Calculated properties

Hf3NbC3N (Amm2, #38) was studied in PET-MAD-S 1.6 (machine-learned potential) (remark: without LO-TO splitting), where its highest Γ-point phonon frequency equals 680 cm-1.

Pt3Tl2SeS (R3m, #160) was studied in DFT-PBEsol (remark: without LO-TO splitting), where its highest Γ-point phonon frequency equals 344 cm-1.

ZrCo6Sn4Si2 (P-6m2, #187) was studied in PET-OMat-S (machine-learned potential) (remark: without LO-TO splitting), where its highest Γ-point phonon frequency equals 328 cm-1.

Within DFT-r2SCAN, Fe4PtPd2Ni3 (P4mm, #99) (remark: without LO-TO splitting) is found to have a highest Γ-point phonon frequency of 273 cm-1.

Sc4PtCu2Ga (R-3m) was studied in PET-OMat-S (machine-learned potential) (remark: without LO-TO splitting), where its highest Γ-point phonon frequency equals 236 cm-1.

Within DFT-HSE06, ScTa2Ga4 (I4/mmm, #139) (remark: without LO-TO splitting) is found to have a highest Γ-point phonon frequency of 277 cm-1.

C3H9Br2IS (C2/c) (at 2 GPa) was studied in DFT-HSE06 (remark: without LO-TO splitting), where its highest Γ-point phonon frequency equals 3221 cm-1.

Within PET-OMat-S+D3(BJ) (machine-learned potential), C8H8Br4 (P21/c) (remark: without LO-TO splitting) is found to have a highest Γ-point phonon frequency of 3044 cm-1.